Simulation summary

r²SCAN+SOC predicts that the HfPtCuIn(110) surface (F4̄3m) (9.1 Å slab) has a workfunction of 4.33 eV.